{"formula": "Hf2MoSb", "sg": "P4/mmm, No. 123", "xc": "DFT-r2SCAN", "average interband contribution to Im(ε) in the 800–2500 nm range": 23}
{"formula": "Pd6ZnAl", "sg": "Cmmm", "xc": "DFT-r2SCAN", "average interband contribution to Im(ε) in the 800–2500 nm range": 49}